MgNi2AuN [P4/mmm, no. 123] was studied in AM05, where its density of states within about 0.2 eV of the Fermi level equals 0.716 states/eV per atom. TaVW2 [P2/m, no. 10] was studied in r2SCAN+SOC, where its density of states within about 0.2 eV of the Fermi level equals 0.878 states/eV per atom and its mean Fermi velocity equals 4.447 10⁵ m/s.